First-principles data

When a manganese-on-titanium substitution (Mn_Ti) in TiS₂ (titanium(IV) sulfide) (space group I4₁/amd) (1/8 substitution) is calculated with PBEsol, the net spin magnetization integrated over the cell is 2.942 μB and the largest on-site spin moment is 2.613 μB.
When a sulfur-on-oxygen substitution (S_O) (4-fold site) in BaCoSe₂O₈ (space group R-3) (1/24 substitution) is calculated with r2SCAN+rVV10, the net spin magnetization integrated over the cell is 9 μB and the largest on-site spin moment is 2.660 μB.
When Sb substituting for Te (site 2 of 2) in Pb2SeTe (space group Imma) (12.5% Sb) is calculated with SCAN0 (remark: doubtful), the net spin magnetization integrated over the cell is 0.000 μB and the largest on-site spin moment is 0.002 μB.
When a vanadium-on-zinc substitution in zincblende zinc telluride (6.25% V-doped) is calculated with LDA, the net spin magnetization integrated over the cell is 3 μB and the largest on-site spin moment is 2.354 μB.
When a gallium-on-cobalt substitution (Ga_Co) in Mg₂FeCo₃ (space group R-3m) (1/12 substitution) is calculated with HSE06 (remark: doubtful), the net spin magnetization integrated over the cell is 31.81 μB.
We ran r²SCAN on an iridium-on-germanium substitution (Ir_Ge) in GeS₂ (germanium(IV) sulfide) (space group I-42d) (1/10 substitution) and found that its net spin magnetization integrated over the cell is 1 μB and its largest on-site spin moment is 0.410 μB.
When a sulfur-on-bromine substitution (S_Br) in Tl₅F₃Br₂ (space group C2/m) (16.7% S-doped) is calculated with PBEsol (remark: doubtful: the moment doesn't fit the electron count, so bands are partly filled on this k-mesh), the net spin magnetization integrated over the cell is 0.833 μB and the largest on-site spin moment is 0.309 μB.
When a tungsten-on-barium substitution (W_Ba) in Ba₂LaRuO₆ (space group R-3) (1/8 substitution) is calculated with PBEsol (remark: not the ground state), the net spin magnetization integrated over the cell is 8 μB and the largest on-site spin moment is 1.200 μB.
When a vanadium-on-chromium substitution in MgCoCrS₄ (space group Imma) (1/4 substitution) is calculated with PBEsol, the net spin magnetization integrated over the cell is 11 μB and the largest on-site spin moment is 2.697 μB.
When a chromium-on-aluminum substitution (Cr_Al) in rhombohedral perovskite BiAlO₃ (1/8 substitution) is calculated with r²SCAN, the net spin magnetization integrated over the cell is 3 μB and the largest on-site spin moment is 2.518 μB.
We ran mTASK on W substituting for Si in Zn2SiO4 (space group I-42d) (1 in 4) and found that its net spin magnetization integrated over the cell is 2 μB and its largest on-site spin moment is 1.511 μB.
When a neutral interstitial lithium atom (Liᵢ) in Se (selenium) (space group P2₁2₁2₁) (simulation box of 32 atoms) is calculated with vdW-DF-cx, the net spin magnetization integrated over the cell is 0.999 μB and the largest on-site spin moment is 0.212 μB.
When a radium-on-francium substitution (Ra_Fr) in FrScSe₂ (space group P6₃/mmc) (1/8 substitution) is calculated with r²SCAN (remark: doubtful), the net spin magnetization integrated over the cell is 0.311 μB and the largest on-site spin moment is 0.029 μB.
When Bi substituting for Hf in HfGeO4 (space group C2/c) (1 in 4) is calculated with LDA (remark: doubtful), the net spin magnetization integrated over the cell is 0.244 μB and the largest on-site spin moment is 0.047 μB.
We ran rMS-RPBEl on S substituting for P in RbK2P (space group Fm-3m) (1 in 8) (remark: doubtful: the moment doesn't fit the electron count, so bands are partly filled on this k-mesh) and found that its net spin magnetization integrated over the cell is 0.748 μB and its largest on-site spin moment is 0.024 μB.
When the neutral vanadium vacancy (Vac_V) (8-fold site) in V₃O₇ (trivanadium heptoxide) (space group Pmmn) (simulation box of 40 atoms) is calculated with r²SCAN, the net spin magnetization integrated over the cell is 1 μB and the largest on-site spin moment is 0.804 μB.
We ran HSE06 on the neutral strontium vacancy (V_Sr) in Sr₂CrTaO₆ (space group I4/m) (simulation box of 30 atoms) (remark: not the ground state) and found that its net spin magnetization integrated over the cell is 7 μB.
When the neutral vanadium vacancy (Vac_V) in NiV₂F₁₂ (space group P-1) (simulation box of 45 atoms) is calculated with HSE06 (remark: doubtful: the run may have ended in a false, metastable or unconverged electronic or spin state), the net spin magnetization integrated over the cell is 9 μB.
We ran r2SCAN50 on a copper-on-titanium substitution (Cu_Ti) in rhombohedral barium titanium oxide (1/9 substitution) and found that its net spin magnetization integrated over the cell is 3 μB.
When Co substituting for Zn in Cu2ZnSnS4 (space group I-4) (1 in 4) is calculated with r2SCAN+rVV10, the net spin magnetization integrated over the cell is 3 μB and the largest on-site spin moment is 2.253 μB.
When Na₃Ag₃Mn₃Te₅S (space group Cm) (near configuration) is calculated with PBEsol (remark: not the ground state), the net spin magnetization integrated over the cell is 30 μB, the largest on-site spin moment is 4.307 μB and the pair interaction energy (negative = attractive) is -0.233 eV.
We ran r²SCAN on an aluminum-on-lithium substitution (Al_Li) in ferroelectric LN (space group R3c) (1/8 substitution) and found that its net spin magnetization integrated over the cell is 2 μB and its largest on-site spin moment is 0.273 μB.
When a copper-on-magnesium substitution (Cu_Mg) in MgZnS₂ (space group P3m1) (1/9 substitution) is calculated with PBEsol, the net spin magnetization integrated over the cell is 0.999 μB and the largest on-site spin moment is 0.337 μB.
When a cadmium-on-copper substitution (Cd_Cu) in CaCu₂O₄ (space group Pmna) (1/8 substitution) is calculated with PBEsol, the net spin magnetization integrated over the cell is 1 μB and the largest on-site spin moment is 0.191 μB.